| compound | symmetry | case | method | remark | result |
|---|---|---|---|---|---|
| magnesium oxide (MgO) | - | interstitial aluminum atom, charge +3, no free-carrier scattering, 1e20 defects/cm³, 300 K, relaxation-time approximation | PBEsol (partly with r²SCAN force constants) + T-matrix and Boltzmann transport | the same calculation in r2SCAN missed its lab check on dopants that give free carriers; the defect's scattering is probably a little low | phonon frequency (below which 50% of the heat is carried) 5.9 THz; phonon mean free path (below which 50% of the heat is carried) 21 nm |
| intermediate in the gas-phase exchange of ligands between WCl5 and AlH3 to give WHCl4 and AlH2Cl | - | doublet, with both the old and the new bonds, off the path | ωB97X-V | - | W-Cl distance (bond that the reaction breaks) 2.54 Å; W-Cl Mayer bond order (bond that the reaction breaks) 0.51; Al-H distance (bond that the reaction breaks) 1.78 Å; Al-H Mayer bond order (bond that the reaction breaks) 0.36; W-H distance (bond that the reaction forms) 1.85 Å; W-H Mayer bond order (bond that the reaction forms) 0.54 |
| reaction Rh(C2H4)2(acac)* + O* → Rh(CH3C(O)CHC(CH2)O)(C2H4)2* + OH* on Rh(111) | - | acac: acetylacetonate | optB88-vdW//rev-vdW-DF2 | this method puts whole depositions too far uphill | reaction energy (each species adsorbed separately) 0.03 eV |
| amorphous In-Ga-Zn oxide (In:Ga:Zn = 1:3:2) | - | O atom (bonded to 2 Ga and 1 Zn; 2.57 Å from the defect) at an O vacancy (charge 0; the missing O was bonded to 3 Ga; nearest metals Ga at 1.4 Å, Ga at 1.7 Å, Ga at 2.1 Å, Ga at 3.5 Å and Ga at 3.5 Å) | HSE06 on r²SCAN geometries | such values missed their lab check; a learned potential made the glass | quadrupole coupling C_Q of ¹⁷O 6.32 MHz |
| gas-phase dissociation SiMe(SH) → SiMe + SH | - | - | PBE0-D3(BJ)//ωB97X-D3(BJ) | not checked against measurements | bond dissociation energy at 0 K 3.77 eV |
| orthorhombic ZrAl | Cmcm, #63 | Al on Zr's site paired with one Zr vacancy | PBEsol + transition-state theory with r²SCAN vibrations | the same calculation in r2SCAN missed its lab check on diffusion in compounds; its lowest form is Al vacancy plus 2 × Al on Zr's site | log10 of the defect's own diffusion coefficient in cm²/s at 300 °C (along a) -18.0 |
| cubic indium antimonide (InSb) | F-43m, #216 | Mg on In's site at the intrinsic stacking fault on (111), charge -1, relative to its site in the bulk on the polar fault's lower-energy side | HSE06 on r²SCAN geometries (VASP) | not checked against measurements; uncertain by about 0.005 eV from the potential step across the fault | site energy (0.5 Å from the fault's middle towards the cation face, in hexagonal stacking) -0.003 eV; site energy (3.3 Å from the fault's middle towards the anion face, in hexagonal stacking) -0.012 eV |
| amorphous Ga-Zn oxide (Ga:Zn = 1:5) | - | Zn atom (neighbours O at 1.93, 1.93 and 1.94 Å; nearest metal Zn at 2.88 Å; 1.83 Å from the defect) at an O vacancy (charge +1; the missing O was bonded to 4 Zn; nearest metals Zn at 1.8 Å, Zn at 2.1 Å, Zn at 2.3 Å, Zn at 2.5 Å and Zn at 3.4 Å) | r²SCAN | a learned potential made the glass; this form is never the stable one in HSE06 | net s spin on the atom (in its PAW sphere) 0.019 electrons; net p spin on the atom (in its PAW sphere) 0.025 electrons; net d spin on the atom (in its PAW sphere) 0.015 electrons |
| imidazole adsorbed on α-cristobalite SiO2(101) with 4.9 single silanols per nm² | - | coverage 0.61 per nm², intact | ωB97M-V//r²SCAN+rVV10 | the same calculation in r2SCAN+rVV10 missed its lab check | adsorption energy (negative if bound) -1.03 eV |
| amorphous HfO2 with 6.7 OH per 100 Å² of surface | - | reaction O-H* + HfCp(NMe2)3 → O-Hf(C5H5)(NMe2)2* + HNMe2 (HfCp(NMe2)3 = (cyclopentadienyl)tris(dimethylamido)hafnium) at a full inhibitor layer of aniline (bound by aniline + OH* → C6H6N* + H2O; 4.2 per nm²), 1.19 nm² cell, gas at 10 Pa | transition-state theory on optB88-vdW//r²SCAN+rVV10 | not checked against measurements; a spectator ligand has slipped on or left its metal; a surface atom is drawn up, over an unknown barrier; an unconfirmed saddle; one patch of a glass that a learned potential made; with estimated vibrations | log10 of the reverse rate constant in s⁻¹ (250 °C) 8.3 |
| substitutional Cu on the Ni site at the Σ3 (111)[1-10] symmetric tilt grain boundary of CsCl-type NiAl | - | one solute atom per 0.57 nm² | r²SCAN | not checked against measurements | segregation energy from a substitutional site in bulk NiAl (negative if bound) (most stable site) -0.21 eV |
| amorphous In-Zn oxide (In:Zn = 1:1) | - | O atom (bonded to 3 In and 1 Zn; 3.29 Å from the defect) at interstitial H (charge -1; as H on metal; nearest metals Zn at 1.8 Å, In at 1.9 Å, Zn at 2.0 Å, Zn at 3.0 Å and In at 3.1 Å) | r²SCAN | not checked against measurements; a learned potential made the glass; it may ionize in a larger cell; usually not the lowest form at this charge; without the cell's charged background, about 0.2 eV higher per unit of positive charge; with the core hole its sign may differ | initial-state O 1s binding-energy shift (relative to its element's mean in the defect-free film) 0.59 eV; initial-state O 1s binding-energy shift (relative to the same atom without the defect) 0.06 eV |
| the gas-phase dissociative electron attachment e⁻ + nBuNH2 → CH3CH2CH2CH2NH + H⁻ | - | parent molecule: butylamine | CCSD(T)//ωB97X-D3(BJ) | not checked against measurements | thermochemical threshold energy at 0 K 3.49 eV |
| pristine (0001) face of beta-Si3N4 | - | band of the C-H stretch of CH3 bonded to C (the 3rd highest in wavenumber of 3 such; one mode per cell) at the reacting site after the step Hf(NEtMe)4 → Hf(NEtMe)3* + NEtMe*, 1.5 nm² cell | r²SCAN+rVV10 | not checked against measurements; the product may have lower forms | infrared intensity (per cell, field normal to the surface) 15 km/mol |
| bare TiN(100) | - | ordered monolayer of the phosphonic acid C6H7O3P (R-PO(OH)2 → RPO3* + H2, R = phenyl) | BEEF-vdW on rev-vdW-DF2 geometries | this kind of calculation missed its lab check | packing density with the lowest energy per molecule (out of 3.2, 3.74 and 4.48) 3.20 molecules/nm² |
| isolated neutral Mg–K atom pair | - | lowest electronic state found, positive if the K end is positive | scalar-relativistic r²SCAN | - | dipole moment (1.5 Å apart) 5.72 D; dipole moment (1.6 Å apart) 5.87 D; dipole moment (1.8 Å apart) 6.11 D; dipole moment (2 Å apart) 6.22 D; dipole moment (2.2 Å apart) 6.26 D; dipole moment (2.4 Å apart) 6.31 D |
| amorphous Al2O3 with 7.2 OH per 100 Å² of surface | - | reaction O-H* + MoCp2H2 → O-MoH2(C5H5)* + CpH (MoCp2H2 = bis(cyclopentadienyl)dihydridomolybdenum) at a full inhibitor layer of (dimethylamino)trimethylsilane (bound by SiMe3(NMe2) + H* → SiC3H9* + C2H7N; 2.7 per nm²), less one molecule per cell,, 1.11 nm² cell | r²SCAN+rVV10 | one patch of a glass that a learned potential made; the slab has a lower form | reacting H-C distance at the transition state 1.37 Å; reacting Mo-O distance at the transition state 2.00 Å; reacting O-H distance at the transition state 1.27 Å; reacting Mo-C distance at the transition state (shortest of 5) 2.40 Å; reacting Mo-C distance at the transition state (longest of 5) 3.65 Å |
| amorphous Ga-Zn oxide (Ga:Zn = 1:1) | - | O atom (bonded to 3 Ga; 3.05 Å from the defect) at an O vacancy holding one H (charge -1; as H on metal; the missing O was bonded to 2 Ga and 1 Zn; nearest metals Ga at 1.9 Å, Zn at 1.9 Å, Ga at 2.4 Å, Zn at 3.2 Å and Ga at 3.3 Å) | LAK on r²SCAN geometries | such values missed their lab check; a learned potential made the glass; metals trap two of the electrons, and in HSE06 such forms are almost never as stable as charge +1 | quadrupole coupling C_Q of ¹⁷O 5.77 MHz |
| reaction CoCl2* + Si* → CoCl* + SiCl* on Co/Si-terminated CoSi(100) | - | - | optB88-vdW//rev-vdW-DF2 | the same calculation in rev-vdW-DF2 missed its lab check; the saddle is only one stage's, and another may be higher; the barrier may be too low, as DFT didn't follow the whole path; DFT didn't follow the whole path; the top lies below the separated reactants or products | activation barrier from the separately adsorbed reactants 0.08 eV |
| the product complex of the gas-phase reaction SiCl3(CH2CH2CH3) + Si(OH)(NH2)3 → Si(NH2)3(OSiCl2(CH2CH2CH3)) + HCl | - | singlet; second reactant: a molecular model of a silanol on nitride; surface modeled: silicon nitride | PBE0-D3(BJ)//ωB97X-D3(BJ) | not checked against measurements | enthalpy at 298 K relative to the separated reactants -84.9 kJ/mol |
| orthorhombic platinum silicide (PtSi) | Pnma, #62 | free-standing 0.64 nm diameter [100] nanowire, 12 atoms per repeat, as Pt6Si6, 300 K, current along the wire | RPBE on rescaled r²SCAN geometries | not checked against measurements; partly reconstructed from the ideal cut; gapped, so only thermal carriers conduct and the value is very unsure | ballistic conductance 0.0136 G₀; ballistic conductance per cross-sectional area 0.0032 ×10¹⁵ S/m²; ratio to the bulk's ballistic conductance per area 0.0074; ratio to the bulk's conductivity (at the same constant relaxation time) 0.0017 |
| hexagonal LaMg2Cu9 | P63/mmc, #194 | r2SCAN structure | r²SCAN with spin–orbit coupling | - | product ρλ of resistivity and mean free path (constant mean free path, along a) 22.0 ×10⁻¹⁶ Ω m²; product ρλ of resistivity and mean free path (constant mean free path, along c) 11.7 ×10⁻¹⁶ Ω m²; product ρλ of resistivity and mean free path (constant mean free path, from the conductivity's mean over directions) 17.0 ×10⁻¹⁶ Ω m² |
| a free-standing (101) film of 6 cation layers cut from tetragonal (P42/nmc) HfO2 | - | indexed on a 3.6 × 3.6 × 5.2 Å cell, bare, doped with 2 In for Hf and 1 O vacancy per 45 Å² cell, dopants in the outermost cation layer | PBEsol on r²SCAN+rVV10 geometries | not checked against measurements; includes the doped film's leaving its phase | solution energy (taking up bixbyite In2O3 and giving off monoclinic HfO2) -0.485 eV per In; change on doping in the vacuum-level step (face near the dopants minus far face) 1.85 eV |
| amorphous In-Ga-Zn oxide (In:Ga:Zn = 2:1:1) | - | O atom (bonded to 1 In, 1 Ga and 1 Zn; 3.82 Å from the defect) at interstitial H (charge -1; as a hydroxyl; nearest metals In at 2.6 Å, Zn at 2.6 Å, In at 2.6 Å, In at 2.6 Å and Zn at 2.7 Å) | r²SCAN | such values missed their lab check; a learned potential made the glass; it may ionize in a larger cell; metals trap two of the electrons, and in HSE06 such forms are almost never as stable as charge +1 | quadrupole coupling C_Q of ¹⁷O 5.57 MHz; field-gradient asymmetry η 0.23 |